Calculated properties

## trigonal BiInWO6 (P-31c, #163)
DFT-r2SCAN results
bulk/shear modulus ratio: 2.35
v_l: 5.14 km/s
transverse wave speed c_T: 2.68 km/s
mean sound speed: 3.00 km/s
Debye temperature: 374 K
κ_L,min: 1.0 W/(m K)

## rhombohedral CoGe(BO3)2 (R-3, #148)
r2SCAN+U results
bulk/shear modulus ratio: 1.88
v_l: 8.18 km/s
transverse wave speed c_T: 4.56 km/s
mean sound speed: 5.08 km/s
Debye temperature: 734 K
κ_L,min: 2.3 W/(m K)

## LaRh2Zn2 (I4/mmm)
DFT-r2SCAN results
remark: metallic, and in good metals electrons carry most of the heat
bulk/shear modulus ratio: 4.24
v_l: 4.11 km/s
transverse wave speed c_T: 1.74 km/s
mean sound speed: 1.97 km/s
Debye temperature: 222 K
κ_L,min: 0.61 W/(m K)

## monoclinic Sr3NbO6 (P21/c, #14)
DFT-r2SCAN results
bulk/shear modulus ratio: 2.35
v_l: 5.78 km/s
transverse wave speed c_T: 3.01 km/s
mean sound speed: 3.37 km/s
Debye temperature: 405 K
κ_L,min: 1.1 W/(m K)

## La5Ge6 (Cmmm)
DFT-r2SCAN results
remark: metallic, and in good metals electrons carry most of the heat
bulk/shear modulus ratio: 1.86
v_l: 4.23 km/s
transverse wave speed c_T: 2.36 km/s
mean sound speed: 2.63 km/s
Debye temperature: 264 K
κ_L,min: 0.57 W/(m K)

## trigonal Mn4B2S6O25 (P-3, #147)
r2SCAN+U results
bulk/shear modulus ratio: 1.69
v_l: 5.66 km/s
transverse wave speed c_T: 3.25 km/s
mean sound speed: 3.61 km/s
Debye temperature: 469 K
κ_L,min: 1.3 W/(m K)

## hexagonal Hf6GeSb2 (P-62m, #189)
DFT-r2SCAN results
remark: metallic, and in good metals electrons carry most of the heat
bulk/shear modulus ratio: 2.03
v_l: 4.24 km/s
transverse wave speed c_T: 2.31 km/s
mean sound speed: 2.58 km/s
Debye temperature: 278 K
κ_L,min: 0.65 W/(m K)

## monoclinic Sc8MgIr2 (C2/m, #12)
DFT-r2SCAN results
remark: metallic, and in good metals electrons carry most of the heat
bulk/shear modulus ratio: 2.10
v_l: 4.49 km/s
transverse wave speed c_T: 2.43 km/s
mean sound speed: 2.71 km/s
Debye temperature: 287 K
κ_L,min: 0.66 W/(m K)